Calculated properties

trigonal Sc2CF2 (P-3m1) | PBEsol | average volume per atom 12.7 Å^3/atom